r2SCAN run on InGaZnO4 (amorphous, low density, 4.75 g/cm³), O atom (neighbours Ga at 1.90 Å (which has 4 O), Zn at 2.00 Å (4 O), In at 2.21 Å (5 O), In at 2.51 Å (5 O); 2.5 Å from the defect) at interstitial H (charge -1; as H on metal; nearest metals Ga at 1.6 Å, Ga at 2.0 Å, Ga at 2.8 Å, Zn at 3.3 Å and In at 3.4 Å) (remark: not checked against measurements; a learned potential made the glass; usually not the lowest form at this charge; without the cell's charged background, about 0.2 eV higher per unit of positive charge; with the core hole its sign may differ) finished: initial-state O 1s binding-energy shift (relative to its element's mean in the defect-free film) = 0.04 eV, initial-state O 1s binding-energy shift (relative to the same atom without the defect) = -0.52 eV
PBE0-D3(BJ)/SMD//B3LYP-D4 with no outer waters run on formation of [Cu(NH3)(H2O)4]²⁺ from [Cu(H2O)6]²⁺ and NH3 with release of 2 H2O in aqueous solution (remark: the same calculation in ωB97M-V/SMD missed its lab check; the method's mean absolute error on like measurements is 8.8 log units) finished: log10 of the binding constant at 25 °C = 8.6
transition-state theory on r²SCAN+rVV10 run on Si(100)-(2×1):H with one H on each dimer atom, etch step H2O2(g) → H2O (near the surface, with no covalent bond to it) + O (on its neighbour Si and a further Si), with the surface's Si-Si parted (the first reaction of H2O2 near the Ge-Si back bond of (*Si)2(*SiH)GeH; Ge in place of the reacting Si atom), 1.18 nm² slab cell (remark: this method missed its lab check on barriers; another bond may react more easily) finished: log10 of the rate of crossing the barrier in s⁻¹ (from the gas at 1 Torr, per free site, 25 °C) = -5.5, log10 of the rate of crossing the barrier in s⁻¹ (from the gas at 1 Torr, per free site, 250 °C) = -2.2, log10 of the rate of crossing the barrier in s⁻¹ (from the gas at 1 Torr, per free site, 600 °C) = -0.2, log10 of the rate constant of crossing the barrier in s⁻¹ (from the adsorbed state, 25 °C) = 0.2, log10 of the rate constant of crossing the barrier in s⁻¹ (from the adsorbed state, 250 °C) = 5.2, log10 of the rate constant of crossing the barrier in s⁻¹ (from the adsorbed state, 600 °C) = 7.9
r2SCAN run on corundum (Al2O3), C interstitial, μ_tot(q = 0) = 0 μB, μ_tot(q = -1) = 1 μB (remark: this method missed its lab check) finished: transition level above valence band (0/-1) = 4.03 eV, transition level below conduction band (0/-1) = 3.12 eV
r²SCAN+rVV10 run on single-silanol-terminated (101) surface of α-cristobalite SiO2 with a hydroxyl density of 4.9 nm⁻², etch step (*O)Si(CH3)3 + HF(g) → *OH + SiF(CH3)3(g) (HF breaking the last Si-O back bond), A_cell = 1.63 nm² finished: highest occupied level of the slab (after the step, with any gaseous product gone, relative to vacuum) = -8.31 eV, lowest unoccupied level of the slab (after the step, with any gaseous product gone, relative to vacuum) = -1.60 eV, change in the cell's outward dipole (after the step, with any gaseous product gone, from the surface before the step) = -0.22 e Å
PBEsol + Boltzmann transport with a constant relaxation time run on tetragonal LaAlGe (space group I4_1md), crystal structure from r2SCAN (remark: the same calculation in r2SCAN missed its lab check on Hall coefficients for a constant mean free path) finished: ordinary weak-field Hall coefficient at 295 K (negative if electron-like) (field along a) = 6.36 ×10⁻¹⁰ m³/C, ordinary weak-field Hall coefficient at 295 K (negative if electron-like) (field along c) = 40.6 ×10⁻¹⁰ m³/C, ordinary weak-field Hall coefficient at 295 K (negative if electron-like) (averaged over directions) = 17.8 ×10⁻¹⁰ m³/C
r²SCAN+rVV10 run on one Se atom on free-standing graphene with a single C vacancy (remark: r2SCAN+rVV10 missed the one such barrier measured) finished: energy relative to the free atom (at the transition state for passing through) = -1.73 eV
LDA run on O-deficient, Ga-doped monoclinic ZrO2 (P21/c), 6.25% of cation sites holding Ga and 1.56% of O sites empty for charge neutrality, in-plane lattice fixed to the polar phase's (001) plane at -1% biaxial strain, most stable orientation of this phase, one Zr30Ga2O63 special quasirandom structure (remark: not checked against measurements) finished: shortest edge of the pseudocubic cell = 4.957 Å, middle edge of the pseudocubic cell = 5.145 Å, longest edge of the pseudocubic cell = 5.278 Å
RPBE//r²SCAN+rVV10 run on initially bare RuAl(110), after adsorbing 16.0 Br per nm², reaction Br(g) → Br(surface), 1.00 nm² cell (remark: r2SCAN+rVV10 missed its lab check; a rebuilt layer, which a real surface needn't reach; r2SCAN+rVV10's magnetism here may be an artefact) finished: mean reaction energy (from zero up to this coverage) = -1.96 eV
r2SCAN run on Σ7 (21-30)[0001] symmetric tilt grain boundary in AlB2-type TiB2 (remark: not checked against measurements) finished: work of separation to the crystal's plain, relaxed faces = 5.79 J/m², work of cleaving the perfect crystal on the boundary's planes = 8.59 J/m²
RPBE run on Si dangling bond with two Si and one O back bonds near the interface of Si(001) with a HfO2/SiO2 stack, 0.5 Å into the Si from interface 4, the lower (001) face of Si against SiO2, total charge 0, reaction: Si-H + H′2 → Si-H′ + HH′ (remark: one path at one site in one model; the same calculation in HSE06 missed its lab check) finished: reverse barrier = 2.26 eV
r²SCAN+rVV10 on rescaled rev-vdW-DF2 geometries run on one boron atom incorporated on the titanium sublattice of C54-type TiSi2 at 1.0 Å below the silicon-terminated (111) face, boron atom shifts off its nominal site on relaxing, crystal axes a < b < c (remark: the same calculation in rev-vdW-DF2 missed its lab check on pure metals; the clean surface is partly reconstructed; a host atom moved far off its site) finished: substitution energy (B taken from gaseous BH3 minus 3/2 H2, Ti returned to solid Ti) = 2.25 eV